Calculated properties

With rev-vdW-DF2, we obtain for InGaAlS3 (Cm) a mean atomic volume of 23.3 Å³/atom.

With r²SCAN, we obtain for Na2MnSnTe4 (P-4) (remark: doubtful: it relaxed to a cell whose proportions differ from the given one's by over 8%) a mean atomic volume of 36.8 Å³/atom.